Computed values

Calculations on Zn2Cd2SeS2Te (Cm) with SOGGA (remark: doubtful: it includes the strain energy of another functional's geometry) yield a Zn4SeS2Te–Cd4SeS2Te mixing energy (Cm endmembers as reference) of 3.372 meV/atom.